r²SCAN run on C40 niobium digermanide finished: square root of the per-axis mean-square displacement (MSD) of Nb at 0 K = 0.033 angstrom, square root of the per-axis mean-square displacement (MSD) of Ge at 0 K = 0.038 angstrom
r²SCAN run on SrTiSi2O7 [Cmcm] finished: square root of the per-axis mean-square displacement (MSD) of Sr at 0 K = 0.042 angstrom, square root of the per-axis mean-square displacement (MSD) of Ti at 0 K = 0.039 angstrom, square root of the per-axis mean-square displacement (MSD) of Si at 0 K = 0.040 angstrom, square root of the per-axis mean-square displacement (MSD) of O at 0 K = 0.060 angstrom
r²SCAN run on rhombohedral K₂Sn(OH)₆ (potassium hexahydroxostannate(IV)) [R3̄] finished: square root of the per-axis mean-square displacement (MSD) of K at 0 K = 0.062 angstrom, square root of the per-axis mean-square displacement (MSD) of Sn at 0 K = 0.037 angstrom, square root of the per-axis mean-square displacement (MSD) of O at 0 K = 0.067 angstrom, square root of the per-axis mean-square displacement (MSD) of H at 0 K = 0.130 angstrom
r²SCAN run on monoclinic I₂O₅ (iodic anhydride) [P2₁/c] finished: wavenumber of the highest-lying longitudinal polar phonon = 852 cm⁻¹